{"formula": "adsorbed Sb monomer at a type-B step (triangular microfacet) on Pd(111)", "xc": "RPBE", "remark": "the slab's magnetism may be an artefact", "energy change on moving from the terrace to the foot of the step [eV]": -0.797}
{"formula": "single Au adatom at a densely packed step edge of Nb(110)", "xc": "PBEsol", "energy change on moving from the terrace to the foot of the step [eV]": -0.446}
{"formula": "single Ti adatom at a densely packed step edge of V(110)", "xc": "RPBE", "energy change on moving from the terrace to the foot of the step [eV]": -0.706}
{"formula": "adsorbed Sb monomer at a type-B step (triangular microfacet) on Ru(0001)", "xc": "PBEsol", "energy change on moving from the terrace to the foot of the step [eV]": -0.679}
{"formula": "isolated Al adatom at an Ag-alloyed A-type step edge on Al(111) (Ag in alternate edge sites)", "xc": "PBEsol", "remark": "the adatom is metastable, as it's lower once it enters or rearranges the surface; the added element's arrangement is assumed", "energy change on moving from the terrace to the foot of the step [eV]": -0.763}
{"formula": "adsorbed Fe monomer at a type-B step (triangular microfacet) on Ir(111)", "xc": "PBEsol", "energy change on moving from the terrace to the foot of the step [eV]": -0.819}
{"formula": "single Ti adatom at a densely packed step edge of Ni(100)", "xc": "RPBE", "energy change on moving from the terrace to the foot of the step [eV]": -0.469}
{"formula": "adsorbed Nb monomer at a type-B step (triangular microfacet) on Ti(0001)", "xc": "RPBE", "remark": "the adatom is metastable, as it's lower once it enters or rearranges the surface", "energy change on moving from the terrace to the foot of the step [eV]": -1.065}
{"formula": "a single Sn adatom at an A step (with a square microfacet) of Zn(0001)", "xc": "r²SCAN+rVV10", "energy change on moving from the terrace to the foot of the step [eV]": -0.976}
{"formula": "a single Pt adatom at a B step (with a triangular microfacet) of Hf(0001)", "xc": "r²SCAN+rVV10", "remark": "the slab's magnetism may be an artefact", "energy change on moving from the terrace to the foot of the step [eV]": -0.512}
{"formula": "a single Mo adatom at a B step (with a triangular microfacet) of Ag(111)", "xc": "r²SCAN+rVV10", "remark": "the adatom is metastable, as it's lower once it enters or rearranges the surface", "energy change on moving from the terrace to the foot of the step [eV]": -0.678}
{"formula": "adsorbed Pt monomer at a type-B step (triangular microfacet) on Os(0001)", "xc": "r²SCAN+rVV10", "energy change on moving from the terrace to the foot of the step [eV]": -0.763}